Task: estimate the ωB97M-V/C-PCM//B3LYP-D4 result for the aqueous cleavage of the Si-O bond of Si(OSi(OH)3)2F-OSi(OH)3 (a cluster model of SiO2) by HF (explicit solvation by 3 further H2O, 1 mol dm⁻³ etchant, by an associative mechanism) (remark: this method missed its lab check; the change with temperature is unreliable).
Answer: log10 of the Eyring rate constant per bond (s⁻¹) at 80 °C and 1 M etchant 1.8

Q: What does r2SCAN-D4/SMD//B3LYP-D4 give for Si cluster model SiH(SiH3)2-H undergoing Si-H oxidation by aqueous HO2⁻ (stepwise oxidation mechanism, 3 additional explicit waters, etchant concentration 1 mol/L) (remark: this method missed its lab check; the change with temperature is unreliable)?
A: The log10 of the Eyring rate constant per bond (s⁻¹) at 80 °C and 1 M etchant is 5.8.